Relaxed structures from a DFT study of interstitial O near the interface of amorphous HfO2 on amorphous InGaZnO4

They can include metastable forms and reference structures, such as a clean host or a free molecule. Learned potentials proposed many of the starting structures, and made any amorphous part.

A periodic cell (Ga20Hf40In20O161Zn20, charge -1, net moment 1 μB), relaxed in r2SCAN:
261
Lattice="11 0 0 0 11 0 0 0 26.3517" pbc="T T T"
O 7.814 1.065 0.078
O 6.022 8.402 0.173
In 1.706 9.334 0.266
O 4.39 5.726 0.436
O 5.146 0.086 0.47
Ga 0.855 4.347 0.7
O 3.434 8.294 0.667
In 9.498 2.169 0.868
O 10.404 5.632 0.907
Zn 5.204 2.035 0.98
O 0.13 8.001 1.005
Zn 6.945 7.517 1.645
O 7.501 9.807 1.617
O 7.171 5.454 1.674
In 1.855 1.055 1.92
In 4.838 9.582 1.856
In 9.627 9.581 1.871
O 0.708 10.313 1.875
O 0.727 2.853 1.978
O 1.839 5.362 1.975
Zn 7.225 0.637 2.104
O 3.635 2.166 2.205
Ga 8.989 5.53 2.197
In 3.59 6.634 2.176
Ga 0.564 6.764 2.334
O 8.751 7.478 2.345
O 6.571 2.456 2.368
O 9.194 3.68 2.627
O 9.218 0.891 2.654
Zn 6.139 4.257 2.831
O 5.309 7.749 2.821
Zn 2.926 3.802 2.882
O 3.17 10.446 2.854
O 1.892 7.823 3.059
O 5.795 10.899 3.448
O 4.484 4.902 3.477
O 10.437 5.949 3.625
Ga 1.566 9.603 3.564
Zn 4.179 0.962 3.732
Zn 8.111 2.498 3.834
In 0.075 3.875 3.772
O 10.283 9.32 3.938
O 1.198 0.644 4.111
In 9.094 7.603 4.518
In 10.162 0.406 4.588
O 1.967 3.983 4.585
O 7.621 5.992 4.556
In 5.744 7.176 4.773
Ga 6.81 10.38 4.857
O 3.615 6.818 4.972
O 7.25 8.649 5.011
O 6.774 3.242 5.085
O 8.149 0.669 5.248
O 10.168 2.669 5.191
O 3.711 1.747 5.426
O 2.007 9.419 5.432
In 3.607 4.798 5.558
Ga 7.231 4.809 5.903
In 1.988 0.632 6.091
Zn 5.413 2.157 6.079
Ga 2.954 8.013 6.146
O 5.597 5.589 6.34
O 5.953 0.089 6.354
O 9.887 7.532 6.479
O 10.93 10.767 6.505
O 4.718 8.467 6.729
Zn 0.35 8.822 6.759
Ga 10.611 3.076 6.933
Ga 7.716 0.985 7.089
O 0.046 4.786 7.439
O 8.308 4.908 7.407
O 1.786 7.458 7.439
Ga 4.847 10.141 7.482
O 0.974 1.947 7.611
O 3.24 4.502 7.593
Ga 9.731 6.115 7.592
O 6.44 2.244 7.732
Zn 5.534 6.964 7.733
O 3.106 10.717 7.702
O 9.172 2.183 7.764
Zn 1.713 5.629 8.107
O 8.433 10.617 8.1
In 10.379 0.418 8.449
O 7.179 7.275 8.687
O 0.559 9.556 8.844
In 7.784 3.469 8.931
O 5.713 10.403 9.061
Zn 2.008 2.294 9.16
Ga 4.181 4.535 9.263
O 4.495 6.439 9.267
O 10.234 6.69 9.334
In 7.539 9.194 9.267
Ga 2.345 9.996 9.253
Zn 5.495 1.395 9.444
O 3.919 2.677 9.549
O 6.084 4.474 10.012
O 3.614 8.902 9.993
O 2.381 5.402 10.12
Ga 10.874 8.347 10.077
O 2.136 0.473 10.28
O 7.17 1.958 10.295
O 10.086 0.948 10.421
Ga 3.137 7.141 10.545
O 9.013 3.971 10.588
In 6.319 6.588 10.558
O 9.251 9.049 10.615
Ga 9.621 5.695 10.782
O 1.334 2.767 10.947
O 1.372 7.907 11.072
O 6.465 8.766 11.093
Ga 4.901 9.846 11.083
O 5.046 0.673 11.307
In 8.309 0.64 11.373
Zn 0.643 0.608 11.566
In 3.376 1.839 11.567
O 8.174 6.438 11.62
Zn 6.758 3.326 11.712
Ga 1.698 4.418 11.65
O 10.989 5.22 11.909
O 4.533 6.741 11.883
O 3.492 3.915 12.141
In 9.869 3.225 12.443
In 8.577 8.444 12.567
O 0.261 9.943 12.557
O 4.21 9.411 12.762
O 7.941 2.162 12.896
Ga 4.466 5.218 12.888
Ga 1.05 8.324 12.962
O 8.052 10.494 13.036
O 6.19 4.523 13.138
O 10.786 1.552 13.194
O 2.635 1.003 13.314
O 2.004 6.683 13.434
O 10.383 7.483 13.372
Zn 5.504 8.245 13.455
O 1.173 3.915 13.583
Zn 7.759 5.781 13.717
O 7.2 7.61 13.836
O 9.386 4.596 13.983
Zn 10.302 10.72 13.975
Hf 0.217 5.72 14.135
Zn 3.292 10.319 14.15
Hf 1.441 2.121 14.465
Hf 7.443 0.962 14.635
O 4.26 5.508 14.714
O 1.854 8.857 14.719
O 5.675 2.253 15.062
Hf 2.992 7.131 15.251
O 4.71 8.214 15.295
Hf 5.671 4.228 15.406
O 8.998 10.882 15.398
O 0.693 0.32 15.517
O 8.447 2.347 15.736
O 7.346 5.193 15.677
O 6.112 10.825 15.717
O 2.9 2.625 15.826
O 1.648 5.65 15.822
O 0.095 2.799 15.91
O 10.201 6.008 15.917
O 3.376 10.736 16.047
Hf 9.203 4.257 16.199
Hf 4.547 1.264 16.525
Hf 10.029 1.158 16.599
Hf 1.318 9.728 16.707
Hf 5.853 9.027 16.752
O 7.542 8.072 16.881
O 2.424 7.849 17.109
O 10.828 8.25 17.104
O 5.38 4.242 17.332
Hf 1.784 3.355 17.463
Hf 0.616 6.406 17.457
O 10.89 4.321 17.652
O 10.492 10.583 17.818
O 5.114 7.373 17.873
O 5.864 1.444 18.041
O 8.311 4.584 17.957
Hf 6.759 6.077 18.147
Hf 9.057 8.755 18.106
O 9.338 1.954 18.324
O 3.484 2.275 18.253
O 2.273 10.247 18.33
O 2.123 5.134 18.544
O 5.133 9.887 18.514
O 1.042 1.947 18.582
O 7.976 10.397 18.567
Hf 3.572 8.471 18.983
Hf 5.235 3.186 19.166
O 8.136 7.168 19.152
Hf 9.832 3.763 19.313
O 10.591 6.107 19.31
O 1.682 7.732 19.622
Hf 9.665 0.386 19.671
Hf 2.563 0.834 19.66
O 5.878 5.255 19.696
Hf 6.324 0.218 19.772
O 10.003 8.889 19.932
O 6.864 2.48 20.177
O 4.568 1.26 20.363
Hf 1.388 5.754 20.373
O 0.562 0.164 20.536
O 8.646 4.778 20.537
O 4.27 7.559 20.613
O 3.014 9.902 20.581
O 0.439 4.011 20.696
O 9.704 2.172 20.778
O 4.177 3.819 20.793
Hf 9.265 6.709 20.899
O 8.113 0.099 20.954
Hf 0.851 9.12 20.976
O 2.271 1.991 21.358
O 5.981 9.913 21.454
Hf 4.674 5.723 21.608
Hf 7.521 3.566 21.745
O 0.179 7.033 21.719
O 7.816 7.803 21.78
Hf 0.388 2.228 21.887
O 2.542 5.914 21.991
Hf 4.186 9.216 22.248
Hf 4.114 2.33 22.323
O 6.521 5.23 22.308
O 10.221 9.749 22.359
Hf 7.897 9.71 22.452
O 2.095 8.677 22.557
O 4.011 0.219 22.826
O 8.976 5.657 22.843
O 6.144 2.435 22.869
O 4.992 7.354 23.05
O 4.145 4.288 23.221
O 8.683 2.93 23.27
O 0.572 0.819 23.447
Hf 1.547 6.971 23.447
O 0.392 3.413 23.509
Hf 7.3 6.762 23.559
O 9.317 8.459 23.846
O 8.445 0.097 24.012
O 6.913 8.79 24.136
O 3.213 2.105 24.267
Hf 9.681 4.448 24.357
Hf 10.333 10.369 24.368
O 3.932 9.275 24.495
O 6.054 0.372 24.595
Hf 7.277 2.01 24.583
O 0.099 6.052 24.581
O 2.956 6.357 24.718
Hf 4.068 0.248 24.859
O 5.91 5.891 24.867
O 0.677 8.73 24.874
Hf 1.162 2.047 24.997
Hf 3.975 4.389 25.189
O 8.474 6.255 25.286
Hf 4.61 7.461 25.285
O 8.236 3.581 25.645
O 5.544 3.097 25.729
Hf 10.075 7.424 25.675
Hf 7.169 10.06 25.83
O 10.737 0.799 25.891
O 10.728 3.348 25.914
O 2.246 3.69 25.999
O 2.346 0.421 26.134
O 9.222 9.392 26.085
Zn 6.865 4.864 26.211

A periodic cell (Ga20Hf40In20O161Zn20, charge -1, net moment 1 μB), relaxed in r2SCAN:
261
Lattice="11 0 0 0 11 0 0 0 26.3517" pbc="T T T"
O 6.046 8.468 0.11
In 1.7 9.385 0.269
O 4.265 5.797 0.411
O 5.178 0.157 0.474
O 3.429 8.344 0.634
Ga 0.803 4.314 0.748
In 9.67 1.973 0.87
Zn 5.117 2.078 1.032
O 10.435 5.65 0.972
O 8.479 3.666 1.082
O 0.193 8.019 1.125
O 7.683 9.827 1.52
Zn 6.933 7.568 1.64
O 6.928 5.565 1.66
In 4.789 9.628 1.814
O 0.665 10.378 1.843
In 9.686 9.464 1.89
Zn 7.223 0.67 2.003
In 1.802 1.119 1.988
O 0.517 2.874 2.03
O 1.823 5.358 2.017
Ga 8.799 5.384 1.998
O 3.539 2.229 2.23
In 3.618 6.653 2.213
O 8.773 7.358 2.29
O 6.38 2.38 2.536
Ga 0.636 6.798 2.488
O 9.139 1.037 2.738
O 5.304 7.837 2.814
O 3.165 10.524 2.817
Zn 2.903 3.864 2.946
Zn 6.119 4.254 2.869
O 2.01 7.914 3.034
O 9.031 4.111 3.342
O 5.831 10.858 3.381
O 4.463 4.953 3.487
Ga 1.611 9.659 3.587
Zn 4.266 1.017 3.694
Zn 8.031 2.497 3.853
O 10.713 6.179 3.931
O 10.265 9.336 3.941
In 0.041 4.053 3.956
O 1.194 0.603 4.105
In 9.12 7.555 4.52
In 10.152 0.439 4.605
O 7.531 6.109 4.638
O 1.984 3.999 4.655
In 5.741 7.281 4.798
Ga 6.835 10.431 4.832
O 3.625 6.865 4.978
O 7.298 8.714 4.972
O 6.693 3.285 5.123
O 8.143 0.735 5.266
O 10.358 2.59 5.273
O 3.709 1.705 5.409
O 2.019 9.442 5.451
In 3.627 4.853 5.594
Ga 7.192 4.848 5.91
In 1.978 0.651 6.102
Zn 5.376 2.183 6.105
Ga 2.955 8.038 6.168
O 5.954 0.108 6.336
O 5.555 5.602 6.389
O 9.841 7.579 6.541
O 10.931 10.769 6.514
O 4.732 8.489 6.734
Zn 0.334 8.826 6.765
Ga 10.64 3.068 7.002
Ga 7.707 1.009 7.102
O 8.294 4.922 7.406
O 0.035 4.798 7.473
O 1.789 7.472 7.457
Ga 4.854 10.171 7.471
O 3.22 4.496 7.623
Ga 9.713 6.131 7.606
O 0.984 1.921 7.682
O 3.113 10.732 7.714
O 6.421 2.248 7.75
O 9.166 2.198 7.794
Zn 5.526 6.982 7.752
Zn 1.703 5.64 8.122
O 8.425 10.639 8.115
In 10.378 0.419 8.459
O 7.178 7.274 8.698
In 7.773 3.491 8.923
O 0.569 9.575 8.866
O 5.714 10.408 9.061
Zn 2.036 2.285 9.198
Ga 4.175 4.544 9.275
O 4.487 6.451 9.283
In 7.539 9.196 9.258
Ga 2.357 10.006 9.262
O 10.234 6.701 9.353
Zn 5.5 1.396 9.451
O 3.934 2.683 9.581
O 6.079 4.489 10.025
O 3.619 8.906 10.009
O 2.387 5.399 10.146
Ga 10.876 8.359 10.082
O 2.175 0.468 10.318
O 7.17 1.977 10.29
O 10.087 0.963 10.434
O 9.002 3.985 10.591
In 6.317 6.596 10.564
Ga 3.136 7.146 10.557
O 9.249 9.063 10.614
Ga 9.624 5.702 10.792
O 1.337 2.755 10.979
O 1.373 7.905 11.075
O 6.47 8.767 11.095
Ga 4.907 9.846 11.091
In 8.293 0.64 11.348
O 5.082 0.669 11.329
Zn 0.653 0.625 11.562
In 3.409 1.834 11.591
O 8.172 6.441 11.632
Zn 6.762 3.341 11.704
Ga 1.706 4.411 11.664
O 10.992 5.212 11.914
O 4.537 6.75 11.899
O 3.5 3.908 12.163
In 9.865 3.216 12.423
O 0.278 9.95 12.546
In 8.563 8.45 12.556
O 4.214 9.411 12.772
O 7.935 2.162 12.881
Ga 4.468 5.223 12.891
Ga 1.052 8.327 12.957
O 8.029 10.498 13.013
O 6.191 4.525 13.145
O 10.787 1.56 13.205
O 2.658 1.008 13.335
O 2.009 6.689 13.434
O 10.382 7.49 13.361
Zn 5.505 8.241 13.461
O 1.188 3.925 13.594
Zn 7.764 5.787 13.705
O 7.204 7.619 13.849
Zn 10.296 10.714 13.946
O 9.391 4.591 13.972
Hf 0.217 5.725 14.12
Zn 3.289 10.315 14.155
Hf 1.444 2.127 14.456
Hf 7.424 0.958 14.6
O 4.263 5.512 14.72
O 1.852 8.855 14.724
O 5.659 2.25 15.054
Hf 2.99 7.133 15.253
O 4.71 8.215 15.308
Hf 5.675 4.227 15.392
O 8.978 10.865 15.357
O 0.693 0.312 15.495
O 8.441 2.346 15.684
O 7.35 5.19 15.66
O 6.099 10.825 15.713
O 2.897 2.618 15.837
O 1.65 5.655 15.812
O 0.1 2.791 15.911
O 10.197 6.007 15.904
O 3.363 10.729 16.057
Hf 9.199 4.251 16.174
Hf 10.013 1.147 16.534
Hf 4.54 1.258 16.519
Hf 1.32 9.735 16.704
Hf 5.853 9.03 16.755
O 7.524 8.027 16.893
O 2.413 7.85 17.12
O 10.817 8.251 17.101
O 5.394 4.272 17.328
Hf 0.611 6.407 17.433
Hf 1.783 3.346 17.469
O 10.902 4.33 17.633
O 10.502 10.591 17.776
O 8.314 4.596 17.936
O 5.104 7.399 17.896
O 5.877 1.471 18.026
Hf 6.752 6.09 18.129
Hf 9.047 8.733 18.099
O 9.331 1.961 18.242
O 3.49 2.273 18.255
O 2.261 10.256 18.342
O 2.129 5.135 18.538
O 5.118 9.92 18.501
O 7.964 10.381 18.509
O 1.044 1.967 18.633
Hf 3.562 8.494 19.002
Hf 5.236 3.214 19.155
O 8.13 7.172 19.17
Hf 9.838 3.749 19.267
O 10.602 6.135 19.289
Hf 9.694 0.388 19.595
Hf 6.329 0.245 19.721
Hf 2.581 0.837 19.674
O 5.859 5.287 19.689
O 1.681 7.761 19.665
O 9.985 8.949 19.931
O 6.873 2.52 20.155
O 4.588 1.275 20.358
Hf 1.393 5.75 20.359
O 8.651 4.763 20.499
O 0.538 0.148 20.58
O 4.277 7.59 20.642
O 3.028 9.925 20.595
O 9.749 2.159 20.655
O 0.42 4.028 20.7
O 4.178 3.83 20.787
O 8.13 0.142 20.881
Hf 9.267 6.667 20.884
Hf 0.804 9.112 21.005
O 2.282 1.99 21.368
O 6.001 9.91 21.418
Hf 4.681 5.727 21.601
Hf 7.561 3.559 21.728
O 0.167 7.008 21.718
Hf 0.376 2.211 21.846
O 7.909 7.786 21.838
O 2.556 5.932 21.966
Hf 4.137 2.346 22.321
O 6.519 5.2 22.29
Hf 4.195 9.233 22.252
Hf 7.906 9.726 22.34
O 10.109 9.503 22.522
O 2.085 8.697 22.573
O 4.056 0.242 22.827
O 8.964 5.609 22.817
O 6.208 2.405 22.858
O 8.902 2.768 23.055
O 5.094 7.385 23.074
O 4.164 4.287 23.219
O 0.621 0.797 23.416
Hf 1.531 6.975 23.431
O 0.512 3.402 23.461
Hf 7.251 6.696 23.593
O 8.56 0.082 23.926
O 7.26 8.756 24.08
Hf 9.759 4.378 24.223
O 3.261 2.124 24.282
Hf 10.447 10.362 24.316
Hf 7.459 1.865 24.417
O 6.142 0.282 24.545
O 3.977 9.289 24.474
O 0.104 6.011 24.575
O 2.951 6.371 24.655
Hf 4.14 0.252 24.87
O 5.893 5.884 24.928
O 0.643 8.621 24.873
Hf 1.228 2.066 24.97
O 8.048 3.71 25.121
Hf 3.942 4.394 25.202
O 8.512 6.405 25.259
Hf 4.575 7.444 25.328
O 10.718 3.334 25.836
O 9.313 9.238 25.844
Hf 7.301 10.003 25.768
O 10.825 0.76 25.861
O 5.437 3.172 25.857
Hf 10.179 7.262 25.857
O 2.219 3.674 26.049
O 2.388 0.412 26.103
O 7.912 1.043 26.324
Zn 6.798 4.691 26.265

A periodic cell (Ga20Hf40In20O161Zn20), relaxed in r2SCAN:
261
Lattice="11 0 0 0 11 0 0 0 26.3517" pbc="T T T"
O 7.841 0.901 0.068
O 5.998 8.367 0.111
In 1.726 9.32 0.225
O 4.31 5.713 0.432
O 5.136 0.062 0.473
O 3.409 8.244 0.699
Ga 0.971 4.266 0.815
In 9.479 2.107 0.869
Zn 5.24 1.986 1.025
O 10.595 5.605 1.04
O 0.235 8.002 1.115
Zn 6.972 7.435 1.577
O 7.602 9.681 1.555
O 7.152 5.343 1.729
In 4.85 9.523 1.824
In 9.701 9.578 1.837
O 0.762 10.302 1.857
In 1.924 1.016 1.953
Zn 7.258 0.524 2.065
O 0.85 2.823 2.088
O 1.922 5.296 2.111
Ga 8.996 5.459 2.22
O 8.817 7.38 2.214
O 3.703 2.109 2.261
In 3.639 6.564 2.263
O 6.672 2.376 2.353
Ga 0.641 6.71 2.441
O 9.263 0.807 2.622
O 9.267 3.627 2.631
O 5.37 7.704 2.791
O 3.217 10.389 2.864
Zn 2.966 3.7 3.01
Zn 6.192 4.144 2.965
O 1.951 7.782 3.147
O 5.861 10.813 3.412
O 4.52 4.84 3.53
Ga 1.61 9.571 3.577
O 10.456 5.922 3.69
Zn 4.25 0.867 3.753
Zn 8.168 2.427 3.834
In 0.127 3.861 3.83
O 10.317 9.28 3.906
O 1.238 0.592 4.111
O 7.675 5.984 4.538
In 9.15 7.576 4.496
In 10.205 0.366 4.585
O 1.998 3.944 4.704
In 5.811 7.174 4.765
Ga 6.865 10.36 4.854
O 6.792 3.268 5.023
O 3.69 6.822 4.963
O 7.322 8.634 4.988
O 8.184 0.679 5.219
O 10.2 2.629 5.201
O 3.761 1.687 5.415
O 2.047 9.41 5.45
In 3.658 4.817 5.597
Ga 7.28 4.806 5.895
In 2.022 0.616 6.096
Zn 5.446 2.16 6.06
Ga 3.007 8.007 6.143
O 6.003 0.08 6.339
O 5.657 5.597 6.344
O 9.932 7.525 6.47
O 10.959 10.75 6.498
O 4.769 8.472 6.724
Zn 0.399 8.804 6.764
Ga 10.654 3.058 6.94
Ga 7.754 0.988 7.078
O 0.086 4.769 7.445
O 8.353 4.903 7.395
O 1.838 7.435 7.428
Ga 4.884 10.148 7.476
O 1.01 1.925 7.619
O 3.288 4.5 7.618
Ga 9.781 6.108 7.58
O 6.48 2.262 7.696
Zn 5.569 6.968 7.738
O 3.147 10.725 7.708
O 9.205 2.176 7.762
Zn 1.747 5.617 8.118
O 8.466 10.608 8.072
In 10.409 0.405 8.444
O 7.213 7.281 8.69
O 0.6 9.553 8.833
In 7.824 3.473 8.92
O 5.749 10.422 9.055
Zn 2.049 2.286 9.163
Ga 4.218 4.539 9.286
O 4.532 6.443 9.277
O 10.276 6.692 9.323
In 7.573 9.203 9.259
Ga 2.38 10.003 9.256
Zn 5.523 1.408 9.434
O 3.957 2.68 9.557
O 6.119 4.48 10.027
O 3.657 8.906 9.976
O 2.407 5.417 10.132
Ga 10.906 8.351 10.067
O 2.177 0.474 10.293
O 7.201 1.966 10.271
O 10.11 0.95 10.41
Ga 3.163 7.158 10.542
O 9.039 3.98 10.583
In 6.353 6.604 10.557
O 9.284 9.056 10.605
Ga 9.648 5.705 10.768
O 1.372 2.767 10.95
O 1.402 7.933 11.072
O 6.499 8.791 11.091
Ga 4.93 9.869 11.067
O 5.096 0.692 11.311
In 8.329 0.658 11.361
Zn 0.666 0.643 11.559
In 3.416 1.844 11.575
O 8.205 6.449 11.609
Zn 6.773 3.351 11.693
Ga 1.718 4.422 11.651
O 0.003 5.229 11.913
O 4.562 6.765 11.889
O 3.525 3.928 12.133
In 9.865 3.256 12.454
In 8.591 8.461 12.552
O 0.294 9.986 12.567
O 4.21 9.438 12.733
O 7.942 2.189 12.883
Ga 4.486 5.236 12.88
Ga 1.066 8.362 12.958
O 8.123 10.526 13.044
O 10.802 1.593 13.199
O 6.215 4.546 13.152
O 2.683 1.042 13.342
O 2.01 6.722 13.439
O 10.4 7.512 13.368
Zn 5.497 8.237 13.393
O 1.207 3.954 13.581
Zn 7.782 5.811 13.714
O 7.197 7.622 13.796
O 9.386 4.627 14.002
Zn 10.282 10.757 13.951
Hf 0.223 5.746 14.127
Zn 3.328 10.343 14.149
Hf 1.463 2.159 14.459
Hf 7.459 1.014 14.63
O 4.259 5.532 14.706
O 1.873 8.897 14.726
O 5.683 2.301 15.056
Hf 2.995 7.154 15.24
O 4.697 8.251 15.232
Hf 5.687 4.268 15.376
O 9.011 10.938 15.413
O 0.713 0.368 15.522
O 8.46 2.409 15.722
O 7.335 5.274 15.729
O 6.108 10.907 15.702
O 1.646 5.676 15.812
O 2.902 2.656 15.851
O 0.125 2.853 15.909
O 10.198 6.044 15.922
O 3.428 10.753 16.064
Hf 9.194 4.309 16.235
Hf 4.549 1.33 16.532
Hf 10.049 1.225 16.588
O 7.546 8.332 16.692
Hf 5.786 9.114 16.685
Hf 1.333 9.772 16.68
O 2.424 7.874 17.115
O 10.839 8.314 17.051
O 5.381 4.257 17.31
Hf 0.62 6.456 17.421
Hf 1.766 3.373 17.484
O 10.861 4.326 17.681
O 5.109 7.432 17.817
O 10.47 10.637 17.814
Hf 9.024 8.889 17.937
O 8.281 4.626 18.004
O 5.878 1.491 18.063
Hf 6.647 6.072 18.071
O 9.327 2.027 18.302
O 3.483 2.288 18.274
O 2.264 10.273 18.333
O 2.098 5.179 18.545
O 5.103 9.919 18.519
O 7.965 10.489 18.547
O 1.043 1.928 18.579
O 8.071 7.281 18.954
Hf 3.518 8.516 18.982
Hf 5.26 3.234 19.188
O 10.579 6.151 19.224
Hf 9.755 3.836 19.345
Hf 9.619 0.474 19.636
O 5.746 5.339 19.615
O 1.625 7.798 19.649
Hf 6.278 0.197 19.732
Hf 2.56 0.864 19.656
O 9.93 8.9 19.894
O 6.904 2.733 20.227
O 4.609 1.298 20.386
Hf 1.312 5.775 20.361
O 0.474 0.175 20.585
Hf 9.237 6.945 20.616
O 4.205 7.59 20.614
O 2.977 9.94 20.599
O 0.431 4.016 20.695
O 8.711 4.955 20.663
O 9.69 2.232 20.762
O 4.097 3.823 20.759
O 8.059 0.186 20.923
Hf 0.771 9.141 21.009
O 2.268 1.966 21.38
O 5.955 9.863 21.403
Hf 4.531 5.707 21.523
O 0.064 7.024 21.693
O 7.908 7.78 21.845
Hf 0.376 2.214 21.885
Hf 7.59 3.682 21.884
O 2.452 5.931 21.982
O 6.35 5.257 22.15
Hf 4.138 2.332 22.321
Hf 4.129 9.224 22.25
Hf 7.874 9.76 22.374
O 10.049 9.546 22.519
O 2.023 8.676 22.564
O 4.04 0.206 22.832
O 6.181 2.484 22.935
O 4.968 7.361 23.076
O 4.082 4.274 23.195
O 8.514 5.296 23.236
O 8.798 2.72 23.278
O 0.625 0.774 23.446
O 0.446 3.356 23.549
Hf 7.02 6.73 23.453
Hf 1.437 6.96 23.454
O 8.498 0.052 23.992
O 7.097 8.802 24.03
O 3.275 2.09 24.292
Hf 9.698 4.239 24.423
Hf 10.399 10.377 24.354
Hf 7.356 1.855 24.547
O 10.947 6.022 24.529
O 3.874 9.243 24.526
O 6.097 0.25 24.564
O 2.858 6.329 24.698
Hf 4.111 0.21 24.877
O 5.857 5.792 24.905
O 0.6 8.591 24.872
Hf 1.216 2.02 25.025
Hf 3.993 4.318 25.172
O 8.239 7.043 25.195
Hf 4.497 7.379 25.36
O 8.264 3.348 25.706
O 5.538 3.065 25.785
O 8.641 5.772 25.811
Hf 7.256 9.939 25.79
O 10.755 0.788 25.881
Hf 10.159 7.238 25.94
O 9.332 9.295 25.928
O 10.798 3.311 26.023
O 2.298 3.622 26.047
O 2.36 0.385 26.118
Zn 6.8 4.656 26.283
